Simulation summary

amorphous Al2O3 with 7.2 OH per nm², MoCl5 adsorbed on a full inhibitor layer of ethanol (bound by EtOH + OH* → C2H5O* + H2O; 5.4 per nm²), 1.11 nm² cell
functional: transition-state theory on optB88-vdW//r²SCAN+rVV10
remark: not checked against measurements; one patch of a glass that a learned potential made; the slab has a lower form; with estimated vibrations
Arrhenius E_des for intact molecular desorption at 400 °C: 1.03 eV
log10[k_des,mol (s⁻¹)] at 250 °C: 9.4
log10[k_des,mol (s⁻¹)] at 400 °C: 11.7
log10[k_des,mol (s⁻¹)] at 550 °C: 13.1

amorphous WO3 surface bearing 4.1 OH groups per square nanometer, a model of the native oxide on W metal, dichlorobis(cyclopentadienyl)hafnium adsorbed, supercell area of 1.46 nm²
functional: transition-state theory on HSE06-D3(BJ)//r²SCAN+rVV10
remark: not checked against measurements; one patch of a glass that a learned potential made
Arrhenius E_des for intact molecular desorption at 250 °C: 1.14 eV
log10[k_des,mol (s⁻¹)] at 150 °C: 4.2
log10[k_des,mol (s⁻¹)] at 250 °C: 6.8
log10[k_des,mol (s⁻¹)] at 350 °C: 8.6
log10[k_des,mol (s⁻¹)] at 450 °C: 9.8

Cu(111) (clean surface), HfCl4 adsorbed on a full inhibitor layer of iodoethane (bound by EtI → C2H5* + I*; 2.7 per nm²), less one molecule per cell,, supercell area of 1.48 nm²
functional: transition-state theory on rev-vdW-DF2//r²SCAN+rVV10
remark: not checked against measurements; with estimated vibrations
Arrhenius E_des for intact molecular desorption at 250 °C: 0.89 eV
log10[k_des,mol (s⁻¹)] at 150 °C: 6.2
log10[k_des,mol (s⁻¹)] at 250 °C: 8.2
log10[k_des,mol (s⁻¹)] at 350 °C: 9.6

Ru(0001) (clean surface), (cyclopentadienyl)tris(dimethylamido)hafnium adsorbed on a full inhibitor layer of hexafluoroacetylacetone (enol) (bound by Hhfac → C5HO2F6* + ½ H2; 2.5 per nm²), less one molecule per cell,, supercell area of 1.57 nm²
functional: transition-state theory on optB88-vdW//r²SCAN+rVV10
remark: not checked against measurements; with estimated vibrations
Arrhenius E_des for intact molecular desorption at 250 °C: 2.40 eV
log10[k_des,mol (s⁻¹)] at 150 °C: -4.7
log10[k_des,mol (s⁻¹)] at 250 °C: 0.7
log10[k_des,mol (s⁻¹)] at 350 °C: 4.4

OH-terminated amorphous SiO2 (4.1 OH nm⁻²), MoO2Cl2 adsorbed on a full inhibitor layer of 1,2,4-triazole (bound by triazole + OH* → C2H2N3* + H2O; 3.4 per nm²), less one molecule per cell,, supercell area of 1.45 nm²
functional: transition-state theory on ωB97M-V//r²SCAN+rVV10
remark: not checked against measurements; one patch of a glass that a learned potential made; the slab has a lower form; with estimated vibrations
Arrhenius E_des for intact molecular desorption at 400 °C: 1.14 eV
log10[k_des,mol (s⁻¹)] at 250 °C: 6.5
log10[k_des,mol (s⁻¹)] at 400 °C: 9.0
log10[k_des,mol (s⁻¹)] at 550 °C: 10.5

OH-terminated amorphous Ta2O5 (4.7 OH nm⁻²), MoOF4 adsorbed, supercell area of 1.27 nm²
functional: transition-state theory on rev-vdW-DF2//r²SCAN+rVV10
remark: not checked against measurements; includes a surface proton's move; one patch of a glass that a learned potential made; the slab has a lower form
Arrhenius E_des for intact molecular desorption at 250 °C: 1.47 eV
log10[k_des,mol (s⁻¹)] at 150 °C: 0.8
log10[k_des,mol (s⁻¹)] at 250 °C: 4.1
log10[k_des,mol (s⁻¹)] at 350 °C: 6.4
log10[k_des,mol (s⁻¹)] at 450 °C: 8.0

clean TiN(100) surface, MoCl5 adsorbed on a full inhibitor layer of hexanethiol (bound by HexSH → C6H13S* + ½ H2; 5.6 per nm²), supercell area of 1.78 nm²
functional: transition-state theory on optB88-vdW//r²SCAN+rVV10
remark: not checked against measurements; the adsorbed precursor is ionized, so this holds only at about one per cell; with estimated vibrations
Arrhenius E_des for intact molecular desorption at 400 °C: 0.74 eV
log10[k_des,mol (s⁻¹)] at 250 °C: 9.7
log10[k_des,mol (s⁻¹)] at 400 °C: 11.3
log10[k_des,mol (s⁻¹)] at 550 °C: 12.3

a-Si3N4 with an areal density of 4.3 per nm² for NH2 and 4.3 per nm² for NH, RuO4 adsorbed on a full inhibitor layer of butanoic acid (bound by nPrCOOH + NH2* → C4H7O2* + NH3; 4.3 per nm²), supercell area of 1.16 nm²
functional: transition-state theory on r²SCAN+rVV10
remark: not checked against measurements; one patch of a glass that a learned potential made; the slab has a lower form; with estimated vibrations
Arrhenius E_des for intact molecular desorption at 250 °C: 0.48 eV
log10 of the frequency factor for molecular desorption in s⁻¹ at 250 °C: 15.4
log10[k_des,mol (s⁻¹)] at 150 °C: 9.7
log10[k_des,mol (s⁻¹)] at 250 °C: 10.8
log10[k_des,mol (s⁻¹)] at 350 °C: 11.5

W(110) (clean surface), (diisopropylamino)silane adsorbed on a full inhibitor layer of aniline (bound by aniline → C6H6N* + ½ H2; 2.0 per nm²), less one molecule per cell,, supercell area of 1.48 nm²
functional: transition-state theory on r²SCAN+rVV10
remark: not checked against measurements; with estimated vibrations
Arrhenius E_des for intact molecular desorption at 250 °C: 3.74 eV
log10 of the frequency factor for molecular desorption in s⁻¹ at 250 °C: 18.7
log10[k_des,mol (s⁻¹)] at 150 °C: -25.8
log10[k_des,mol (s⁻¹)] at 250 °C: -17.3
log10[k_des,mol (s⁻¹)] at 350 °C: -11.5

OH-terminated amorphous HfO2 (6.7 OH nm⁻²), diethyl disulfide adsorbed, supercell area of 1.19 nm²
functional: transition-state theory on HSE06-D3(BJ)//r²SCAN+rVV10
remark: not checked against measurements; one patch of a glass that a learned potential made
Arrhenius E_des for intact molecular desorption at 250 °C: 1.35 eV
log10[k_des,mol (s⁻¹)] at 150 °C: 1.1
log10[k_des,mol (s⁻¹)] at 250 °C: 4.2
log10[k_des,mol (s⁻¹)] at 350 °C: 6.3
log10[k_des,mol (s⁻¹)] at 450 °C: 7.8

hydroxylated ZrO2(-111) in the monoclinic phase, with 4.5 bridging OH/nm², tetrakis(dimethylamido)hafnium adsorbed on a full inhibitor layer of butanal (bound by butanal + H* → C4H9O*; 3.0 per nm²), less one molecule per cell,, supercell area of 1.33 nm²
functional: transition-state theory on r²SCAN+rVV10
remark: not checked against measurements; with estimated vibrations
Arrhenius E_des for intact molecular desorption at 250 °C: 1.99 eV
log10 of the frequency factor for molecular desorption in s⁻¹ at 250 °C: 25.1
log10[k_des,mol (s⁻¹)] at 150 °C: 1.4
log10[k_des,mol (s⁻¹)] at 250 °C: 6.0
log10[k_des,mol (s⁻¹)] at 350 °C: 9.0

Mo(110) (clean surface), benzenethiol adsorbed, supercell area of 1.12 nm²
functional: transition-state theory on r²SCAN+rVV10
Arrhenius E_des for intact molecular desorption at 250 °C: 3.84 eV
log10 of the frequency factor for molecular desorption in s⁻¹ at 250 °C: 19.8
log10[k_des,mol (s⁻¹)] at 150 °C: -26.0
log10[k_des,mol (s⁻¹)] at 250 °C: -17.2
log10[k_des,mol (s⁻¹)] at 350 °C: -11.3
log10[k_des,mol (s⁻¹)] at 450 °C: -7.0

amorphous MoO3 with 4.1 OH per nm² (a model of molybdenum's native oxide), MoCl5 adsorbed on a full inhibitor layer of aniline (bound by aniline + OH* → C6H6N* + H2O; 2.7 per nm²), less one molecule per cell,, 1.46 nm² cell
functional: transition-state theory on rev-vdW-DF2//r²SCAN+rVV10
remark: not checked against measurements; one patch of a glass that a learned potential made; with estimated vibrations
Arrhenius E_des for intact molecular desorption at 400 °C: 1.51 eV
log10[k_des,mol (s⁻¹)] at 250 °C: 2.7
log10[k_des,mol (s⁻¹)] at 400 °C: 6.0
log10[k_des,mol (s⁻¹)] at 550 °C: 8.1

Co(0001), with a full layer of H in fcc hollows, aniline adsorbed, 0.84 nm² cell
functional: transition-state theory on rev-vdW-DF2//r²SCAN+rVV10
remark: not checked against measurements
Arrhenius E_des for intact molecular desorption at 250 °C: 0.52 eV
log10[k_des,mol (s⁻¹)] at 150 °C: 10.4
log10[k_des,mol (s⁻¹)] at 250 °C: 11.6
log10[k_des,mol (s⁻¹)] at 350 °C: 12.4
log10[k_des,mol (s⁻¹)] at 450 °C: 12.9

Si(100)-(2×1), with one H on each dimer atom, MoO2Cl2 adsorbed on a full inhibitor layer of butylphosphonic acid (bound by BuPO3H2 + H* → PC4H10O3* + H2; 5.1 per nm²), less one molecule per cell,, 1.18 nm² cell
functional: transition-state theory on HSE06-D3(BJ)//r²SCAN+rVV10
remark: not checked against measurements; with estimated vibrations
Arrhenius E_des for intact molecular desorption at 400 °C: 0.86 eV
log10[k_des,mol (s⁻¹)] at 250 °C: 9.1
log10[k_des,mol (s⁻¹)] at 400 °C: 11.0
log10[k_des,mol (s⁻¹)] at 550 °C: 12.1